crystal; system; method; remark; result
GeCl4 adsorbed on bare monoclinic HfO2(-111); coverage 0.76 per nm², reacted: split into GeCl3 (on Hf and O) and Cl (on Hf), 1 Ge-Cl bond opened; HSE06-D3//r2SCAN+rVV10; "not checked against measurements; other products may be lower"; reactive chemisorption energy, gas-phase reference (negative = exothermic) -2.68 eV
SiH3CH3* → CH3* + SiH3* on Mo3Si(110) with Si termination and a PF3 precoverage of 3.7 per nm²; slab cell with a surface area of 1.35 nm²; RPBE//rev-vdW-DF2; "not checked against measurements; the layer rearranges into a higher form than its reference, and a lower one may exist"; ΔrE for separately adsorbed species 0.47 eV
tetragonal (P42/nmc) HfO2 with Ho on 18.8% of the cation sites and compensating vacancies on 4.69% of the O sites; stress-free, one quasi-random Hf26Ho6O61 cell; r2SCAN; "the same calculation in r2SCAN+rVV10 missed its lab check; the tetragonal cell is distorted, and is tetragonal only on average; linear only in small fields; nearer to cubic than to tetragonal"; "mean static k value at fixed strain 29.2; lowest eigenvalue of the clamped static dielectric tensor 26.0; intermediate principal value of the clamped static dielectric tensor 27.0; largest principal static εr at constant strain 34.5"
α-cristobalite SiO2(101) surface with 4.9 single silanols/nm²; etch step (*NH)Si(CH3)3 + HF(g) + H2O(g) → *NH2 + H2O(g) + SiF(CH3)3(g) (HF breaking the last Si-N back bond, with H2O as the proton's relay), A_cell = 1.63 nm²; HSE06-D3(BJ)//r2SCAN+rVV10 with a ωB97M-V cluster correction; "not checked against measurements; a better way to the gas may need less"; combined desorption energy of the two volatile products 1.20 eV